Computed values

We ran r²SCAN+rVV10 on the (010) surface of Bi3GaS6 (Cmc21) (ending in 2 S over S) and found that its occupied surface-state level above the bulk VBM is 0.22 eV, its energy separation of unfilled surface states below the conduction-band bottom is 0.23 eV and its direction-averaged surface stress (tensile positive) is 0.4 N/m. We ran DFT-r2SCAN on the (010) surface of thortveitite (Sc2Si2O7) (Sc-terminated, with 2 O beneath) and found that its occupied surface-state level above the bulk VBM is 0.42 eV and its direction-averaged surface stress (tensile positive) is 0.4 N/m. We ran r²SCAN+rVV10 on the (10-1) surface of YKGeS4 (P2_1) (Y-terminated, with S beneath) and found that its occupied surface-state level above the bulk VBM is 0.36 eV and its direction-averaged surface stress (tensile positive) is -0.3 N/m. When the (110) surface of Mg2V3O8 (magnesium vanadium oxide) (C2/m) (O-terminated, with O and MgV beneath) is calculated with r²SCAN+U, the occupied surface-state level above the bulk VBM is 0.36 eV and the direction-averaged surface stress (tensile positive) is 1.5 N/m. When the (111) surface of Ba2LaNbO6 (C2/m) (ending in O over O and O) is calculated with DFT-r2SCAN, the occupied surface-state level above the bulk VBM is 0.13 eV and the direction-averaged surface stress (tensile positive) is 0.2 N/m. We ran DFT-r2SCAN on the (010) surface of Rb2BeF4 (rubidium beryllium fluoride) (Pnma) (F-terminated, with Rb2BeF2 beneath) and found that its occupied surface-state level above the bulk VBM is 0.51 eV, its energy separation of unfilled surface states below the conduction-band bottom is 0.59 eV and its direction-averaged surface stress (tensile positive) is 0.0 N/m. When the (110) surface of ZnCa2Si2O7 (P-42_1m) (terminated by half a layer of Zn, with 2 O beneath) is calculated with DFT-r2SCAN, the occupied surface-state level above the bulk VBM is 0.73 eV, the energy separation of unfilled surface states below the conduction-band bottom is 0.15 eV and the direction-averaged surface stress (tensile positive) is 0.8 N/m. When the (010) surface of olivine FePO4 (O-terminated, with FePO2 beneath) is calculated with r²SCAN+U, the occupied surface-state level above the bulk VBM is 0.17 eV and the direction-averaged surface stress (tensile positive) is -0.5 N/m. We ran r²SCAN+rVV10 on the (201) surface of orthorhombic Bi2Se3 (Se-terminated, with Bi beneath) and found that its occupied surface-state level above the bulk VBM is 0.14 eV, its energy separation of unfilled surface states below the conduction-band bottom is 0.16 eV and its direction-averaged surface stress (tensile positive) is 0.0 N/m. We ran r²SCAN+U on the (100) surface of MgV3O7 (magnesium vanadium oxide) (Pnma) (Mg-terminated, with 2 O, O and 2 V beneath) and found that its occupied surface-state level above the bulk VBM is 0.28 eV, its energy separation of unfilled surface states below the conduction-band bottom is 0.42 eV and its direction-averaged surface stress (tensile positive) is -1.2 N/m. When the (101) surface of scheelite-type SrMoO4 (I41/a) (ending in O over O, Mo and O) is calculated with DFT-r2SCAN, the occupied surface-state level above the bulk VBM is 0.68 eV and the direction-averaged surface stress (tensile positive) is 0.6 N/m. When the (2-1-12) surface of TiLaSbO6 (P312) (O-terminated, with 2 O beneath) is calculated with DFT-r2SCAN, the occupied surface-state level above the bulk VBM is 0.71 eV and the direction-averaged surface stress (tensile positive) is 1.2 N/m. When the (010) surface of SmSeO3Cl (Pnma) (O-terminated, with SmSeOCl beneath) is calculated with DFT-r2SCAN (remark: 4f levels left out), the occupied surface-state level above the bulk VBM is 0.24 eV and the direction-averaged surface stress (tensile positive) is 0.4 N/m. When the (001) surface of AlRuO4 (P21/c) (ending in 2 O over AlRu) is calculated with DFT-r2SCAN, the occupied surface-state level above the bulk VBM is 0.17 eV and the direction-averaged surface stress (tensile positive) is 1.6 N/m. When the (110) surface of CdLi2SiO4 (Pmn2_1) (Cd-terminated, with O beneath) is calculated with DFT-r2SCAN, the occupied surface-state level above the bulk VBM is 0.21 eV, the energy separation of unfilled surface states below the conduction-band bottom is 0.19 eV and the direction-averaged surface stress (tensile positive) is -0.3 N/m. We ran r²SCAN+U on the (01-12) surface of Zn2FeAl3O8 (zinc iron aluminum oxide) (R-3m) (terminated by half a layer of Al2O4, with Zn beneath) and found that its occupied surface-state level above the bulk VBM is 0.53 eV and its direction-averaged surface stress (tensile positive) is 0.9 N/m. We ran DFT-r2SCAN on the (11-20) surface of CsAuF6 (cesium gold fluoride) (R-3) (F-terminated, with F and F beneath) and found that its occupied surface-state level above the bulk VBM is 0.11 eV and its direction-averaged surface stress (tensile positive) is 0.1 N/m. We ran DFT-r2SCAN on the (100) surface of TeO3 (Pnna) (terminated by 2 O, with O beneath) and found that its occupied surface-state level above the bulk VBM is 0.58 eV and its direction-averaged surface stress (tensile positive) is -0.7 N/m. When the (010) surface of ZnInAlO4 (zinc indium aluminum oxide) (Cmcm) (terminated by 2 O, with Zn beneath) is calculated with DFT-r2SCAN, the occupied surface-state level above the bulk VBM is 0.62 eV, the energy separation of unfilled surface states below the conduction-band bottom is 0.11 eV and the direction-averaged surface stress (tensile positive) is 0.7 N/m. We ran DFT-r2SCAN on the (011) surface of Nd3TaO7 (neodymium tantalum oxide) (C222_1) (O-terminated, with O, O and 2 O beneath) (remark: 4f levels left out) and found that its occupied surface-state level above the bulk VBM is 0.22 eV and its direction-averaged surface stress (tensile positive) is 2.0 N/m. When the (001) surface of C4H6O7Sr (P2_1) (terminated by H (out of HO), with half a layer of O, H, Sr, half a layer of O, O (out of HO) and O beneath) is calculated with r²SCAN+rVV10, the occupied surface-state level above the bulk VBM is 0.24 eV and the direction-averaged surface stress (tensile positive) is 0.1 N/m. We ran r²SCAN+rVV10 on the (116) surface of Ca2Sr2As2O (I4/mmm) (terminated by half a layer of Sr2O, with As beneath) and found that its occupied surface-state level above the bulk VBM is 0.10 eV and its direction-averaged surface stress (tensile positive) is 0.1 N/m. We ran r²SCAN+U on the (101) surface of Ba2NiF6 (I4/mmm) (ending in half a plane of F over Ba) and found that its occupied surface-state level above the bulk VBM is 0.19 eV, its energy separation of unfilled surface states below the conduction-band bottom is 0.83 eV and its direction-averaged surface stress (tensile positive) is -0.1 N/m. We ran DFT-r2SCAN on the (110) surface of HfW2O8 (hafnium tungsten oxide) (P2_13) (terminated by O (out of Hf2W2O5), with O, W, O, O, 2 O, O, Hf2W2O4 (out of Hf2W2O5) and O beneath) and found that its occupied surface-state level above the bulk VBM is 0.53 eV and its direction-averaged surface stress (tensile positive) is 0.3 N/m. We ran DFT-r2SCAN on the (130) surface of LaBiAl2O6 (lanthanum bismuth aluminum oxide) (Imm2) (terminated by half a layer of LaO, with O beneath) and found that its occupied surface-state level above the bulk VBM is 0.23 eV, its energy separation of unfilled surface states below the conduction-band bottom is 0.22 eV and its direction-averaged surface stress (tensile positive) is 1.1 N/m. When the (001) surface of Ba2TiSe4 (barium titanium selenide) (P2_1/m) (Ba-terminated, with Se beneath) is calculated with r²SCAN+rVV10, the occupied surface-state level above the bulk VBM is 0.13 eV and the direction-averaged surface stress (tensile positive) is 0.3 N/m. We ran r²SCAN+U on the (110) surface of cubic MnKF3 (terminated by half a layer of F, with KMnF beneath) and found that its occupied surface-state level above the bulk VBM is 0.18 eV, its energy separation of unfilled surface states below the conduction-band bottom is 0.12 eV and its direction-averaged surface stress (tensile positive) is 0.5 N/m. When the (10-1) surface of Na3SbO4 (P2/c) (O-terminated, with O and Na3Sb beneath) is calculated with DFT-r2SCAN, the occupied surface-state level above the bulk VBM is 0.11 eV and the direction-averaged surface stress (tensile positive) is 1.3 N/m. We ran DFT-r2SCAN on the (201) surface of CsSbF4 (Pbam) (terminated by half a layer of F, with F beneath) and found that its occupied surface-state level above the bulk VBM is 0.14 eV, its energy separation of unfilled surface states below the conduction-band bottom is 0.58 eV and its direction-averaged surface stress (tensile positive) is 0.1 N/m. We ran DFT-r2SCAN on the (100) surface of Zn3Sn2O7 (zinc tin oxide) (Cmc2_1) (ZnO-terminated, with O beneath) and found that its occupied surface-state level above the bulk VBM is 0.25 eV and its direction-averaged surface stress (tensile positive) is -0.9 N/m. We ran r²SCAN+rVV10 on the (001) surface of pentahydroborite (CaB2O(OH)6·2H2O) (H-terminated, with OH beneath) and found that its occupied surface-state level above the bulk VBM is 0.11 eV, its energy separation of unfilled surface states below the conduction-band bottom is 0.49 eV and its direction-averaged surface stress (tensile positive) is 0.3 N/m. We ran DFT-r2SCAN on the (121) surface of Ba4SrF10 (barium strontium fluoride) (I4/m) (F-terminated, with 4 F beneath) and found that its occupied surface-state level above the bulk VBM is 0.27 eV and its direction-averaged surface stress (tensile positive) is 0.8 N/m.